Calculated properties

Ca1 Dy1 N2 O4 Ta1 Ti1 [Pc] by DFT (r2SCAN) => mass density 7.35 g/cm3, energy relative to competing phases 45 meV/atom
Fe3 Ir3 Rh2 [P4/mmm] by DFT (r2SCAN) => mass density 14.84 g/cm3, energy relative to competing phases 142 meV/atom, cohesive energy 5.81 eV per atom, total DOS at the Fermi energy 0.77 per eV per atom
Al2 Mo1 [P6222] by DFT (r2SCAN) => mass density 5.46 g/cm3, energy relative to competing phases 186 meV/atom, cohesive energy 4.44 eV per atom, total DOS at the Fermi energy 0.64 per eV per atom
Be6 Co1 Ni1 [Fm-3m] by DFT (r2SCAN) => mass density 4.27 g/cm3, energy relative to competing phases 51 meV/atom, cohesive energy 4.23 eV per atom, total DOS at the Fermi energy 0.39 per eV per atom
Ga12 Mn1 Y4 [Im-3m] by DFT (r2SCAN) => mass density 6.57 g/cm3, energy relative to competing phases 18 meV/atom, cohesive energy 3.73 eV per atom, total DOS at the Fermi energy 0.26 per eV per atom
As1 O4 Tl3 [P63] by DFT (r2SCAN) => mass density 7.24 g/cm3, energy relative to competing phases -91 meV/atom, cohesive energy 3.72 eV per atom
CuCd2AlTe4 [I-4] by r²SCAN+rVV10 => mass density 5.61 g/cm3, energy relative to competing phases 3 meV/atom, cohesive energy 3.02 eV per atom
Ba3 Ga2 Ge4 [P31m] by DFT (r2SCAN) => mass density 5.57 g/cm3, energy relative to competing phases 21 meV/atom, cohesive energy 3.65 eV per atom, total DOS at the Fermi energy 0.42 per eV per atom
C4 N3 Ta3 Ti4 [R-3m] by DFT (r2SCAN) => mass density 9.48 g/cm3, energy relative to competing phases 29 meV/atom, cohesive energy 7.51 eV per atom, total DOS at the Fermi energy 0.36 per eV per atom
HfZrN2 [R-3m] by DFT (r2SCAN) => mass density 10.44 g/cm3, cohesive energy 7.33 eV per atom, total DOS at the Fermi energy 0.31 per eV per atom
B3 H1 N2 O1 [Cm] by r²SCAN+rVV10 => mass density 1.92 g/cm3, energy relative to competing phases 65 meV/atom, cohesive energy 6.18 eV per atom
MgGa2Al4SiN8 [Pm] by r²SCAN+rVV10 => mass density 4.01 g/cm3, energy relative to competing phases 57 meV/atom, cohesive energy 5.44 eV per atom
Hf2 Re3 Ta1 [R-3m] by DFT (r2SCAN) => mass density 17.10 g/cm3, energy relative to competing phases -1 meV/atom, cohesive energy 7.64 eV per atom, total DOS at the Fermi energy 0.63 per eV per atom
O2 Si1 [Ia-3] by DFT (r2SCAN) => mass density 2.64 g/cm3, energy relative to competing phases 21 meV/atom, cohesive energy 6.45 eV per atom [observed: O2 Si1 (phase not stated): density = 2.6 g/cm³ (not fused silica); O2 Si1 (α-quartz, P3121): cohesive energy = 1857 kJ/mol (298 K, atomisation enthalpy at 25 °C)]
HfZr7O16 [I-4m2] by DFT (r2SCAN) => mass density 6.58 g/cm3, energy relative to competing phases 29 meV/atom, cohesive energy 7.54 eV per atom
Ca1 Cr1 O7 P2 [P-1] by r²SCAN+U => mass density 3.37 g/cm3, energy relative to competing phases 15 meV/atom
Lu2 Mo1 O6 [P321] by DFT (r2SCAN) => mass density 7.84 g/cm3, energy relative to competing phases 41 meV/atom, cohesive energy 6.60 eV per atom
HfTaCN [R3m] by DFT (r2SCAN) => mass density 14.01 g/cm3, cohesive energy 7.93 eV per atom, total DOS at the Fermi energy 0.285 per eV per atom
O14 Si4 Sr1 Ta2 [Pc] by DFT (r2SCAN) => mass density 4.38 g/cm3, energy relative to competing phases 23 meV/atom, cohesive energy 6.74 eV per atom
Al7 Ge1 Sc3 Zn1 [I4/mmm] by DFT (r2SCAN) => mass density 3.74 g/cm3, energy relative to competing phases 41 meV/atom, cohesive energy 3.99 eV per atom, total DOS at the Fermi energy 0.29 per eV per atom
Br5 Cu2 In6 O5 [Cmcm] by DFT (r2SCAN) => mass density 5.28 g/cm3, energy relative to competing phases 77 meV/atom, cohesive energy 3.56 eV per atom, total DOS at the Fermi energy 0.08 per eV per atom
Ba1 N1 Na1 [P213] by DFT (r2SCAN) => mass density 4.43 g/cm3, energy relative to competing phases 201 meV/atom, cohesive energy 2.87 eV per atom
As2 S2 Te1 [C2] by r²SCAN+rVV10 => mass density 3.89 g/cm3, cohesive energy 3.00 eV per atom
Al1 Na1 Te2 [Ibam] by r²SCAN+rVV10 => mass density 4.42 g/cm3, energy relative to competing phases -5 meV/atom, cohesive energy 3.28 eV per atom